Calculated properties

## ZnInAsSe [R3m], +0.5% biaxial strain in the (0001) plane
ωB97X results
remark: doubtful: the run may have ended in a false, metastable or unconverged electronic or spin state
calculated minimum direct band gap: 5.075 eV

## Hg2Mg2Se3Te [P-4m2, No. 115]
r²SCANh results
calculated minimum direct band gap: 1.085 eV

## In2Sb2S3Se3 [R3m, No. 160], (0001) biaxial strain, ε = -1%
r2SCAN results
calculated minimum direct band gap: 1.229 eV

## Sc2GaAlN4 [I-4, No. 82], (001) in-plane biaxial strain of +2.4%, no out-of-plane cell relaxation
WC results
calculated minimum direct band gap: 2.834 eV

## InSbTe3 [P2_1/m, No. 11]
r2SCAN results
remark: doubtful
calculated minimum direct band gap: 0.780 eV

## HfGeO4 [I4_1/a, No. 88], uniaxial strain ∥ [100]: -1.2%
PBEsol results
calculated minimum direct band gap: 4.279 eV

## AlHBr [C2/m, No. 12], keeping the InHBr lattice
WC results
calculated minimum direct band gap: 1.701 eV

## Ba2Sr2P2O [I4/mmm, No. 139], (001) in-plane biaxial strain of +2%, no out-of-plane cell relaxation
rSCAN results
calculated minimum direct band gap: 0.943 eV

## Sr3N2 [R-3c, No. 167]
CAM-B3LYP results
calculated minimum direct band gap: 3.893 eV

## Hf3Sn2SSe9 [P3m1, No. 156]
HSE06 results
calculated minimum direct band gap: 1.723 eV

## MgCd3S2Se2 [R3m, No. 160], (0001) biaxial strain, ε = -1%
HSE06 results
calculated minimum direct band gap: 1.282 eV
energy difference ΔE with respect to the unstrained lattice: 1.780 meV/atom
average in-plane stress (tensile positive): -1.373 GPa

## Lu2Y2GaN5 [R-3m, No. 166]
AM05 results
calculated minimum direct band gap: 1.004 eV

## Cu2SnS3 [Imm2, No. 44], (001) biaxial strain, ε = +2%
HSE06 results
remark: doubtful
calculated minimum direct band gap: 0.554 eV

## Mg4ZnO5 [I4/m]
r2SCAN results
calculated minimum direct band gap: 4.775 eV

## CsRbTe [P4/nmm, No. 129], (001) in-plane biaxial strain of +3%, no out-of-plane cell relaxation
DD-RSH-CAM results
calculated minimum direct band gap: 3.645 eV

## NaScH4 [Cmcm]
HSE06 results
calculated minimum direct band gap: 2.820 eV
directional harmonic mean hole mass ⟨1/m_h*⟩⁻¹: 1.256 mₑ

## ordered Sn0.125Si0.875 [P-4m2, No. 115], (001) biaxial strain, ε = +0.5%
HSE06 results
calculated minimum direct band gap: 0.917 eV

## Sr2AuAs [R3m, No. 160]
HSE06 results
calculated minimum direct band gap: 0.931 eV
directional harmonic mean hole mass ⟨1/m_h*⟩⁻¹: 1.232 mₑ

## SrGa4O7 [C2/c, No. 15], uniaxially strained by +1.6% along [001], zero transverse strain
HSE06 results
calculated minimum direct band gap: 4.320 eV
energy difference ΔE with respect to the unstrained lattice: 2.109 meV/atom
uniaxial normal stress (compression negative): 2.926 GPa

## CsLiSe [P-6m2], on the lattice of CsLiS
DD-PBE0 results
calculated minimum direct band gap: 3.629 eV

## HgF2 [Pnma, No. 62], uniaxially strained by +3% along [100], zero transverse strain
HSE06 results
calculated minimum direct band gap: 2.715 eV
energy difference ΔE with respect to the unstrained lattice: 4.228 meV/atom
uniaxial normal stress (compression negative): 3.255 GPa

## AlB2N3 [Cmc2_1, No. 36], (001) biaxial strain, ε = +1%
HSE06 results
calculated minimum direct band gap: 5.905 eV

## In8NP7 [P-4m2, No. 115]
GW (G₀W₀@r²SCAN) results
calculated minimum direct band gap: 0.531 eV

## Hg2Zn3Se4Te [R3m, No. 160], pressurized to 2 GPa
r²SCANh results
calculated minimum direct band gap: 0.736 eV